Computed values

compound; space group; system; method; remark; result
Co2OSeI2; P4mm; -; DFT-PBE; -; "spin polarisation near the Fermi level -51.55 %; largest spin moment on one atom 0.918 μB"
Hf2Nb2CrN5; R3m; -; DFT-PBEsol; doubtful; spin polarisation near the Fermi level -11.71 %
SrCoNO2; P4/mmm; +0.8% uniaxial strain along [110]; DFT-PBEsol; doubtful; "spin polarisation near the Fermi level -38.62 %; largest spin moment on one atom 0.378 μB"
Ti3Co3Ge2Si; P-62m; -; DFT-PBEsol; -; "spin polarisation near the Fermi level 3.08 %; largest spin moment on one atom 0.080 μB"